| formula | space group | system | method | remark | result |
|---|---|---|---|---|---|
| rhombohedral CsCd4As3 | R-3m | - | LDA | - | density of states within about 0.2 eV of the Fermi level 0.047 states/eV per atom |
| PdNiSi4 | R-3m | - | r²SCAN | - | density of states within about 0.2 eV of the Fermi level 0.318 states/eV per atom |
| Cu2Mn2AsSb | P4mm | -2.4% uniaxial strain along [001] | GGA-PBEsol | not the ground state | density of states within about 0.2 eV of the Fermi level 0.598 states/eV per atom; spin polarisation near the Fermi level -39.08 %; largest spin moment on one atom 3.558 μB; energy relative to the unstrained cell 2.362 meV/atom; uniaxial stress, positive in tension -2.197 GPa |
| WAs2 | C2/m | - | r2SCAN+rVV10 | - | density of states within about 0.2 eV of the Fermi level 0.356 states/eV per atom |